Computed values

HSE06 run on monoclinic Ge3 La3 Ru2 [#12], -2% biaxial strain in the (010) plane finished: volume = 23 Å³/atom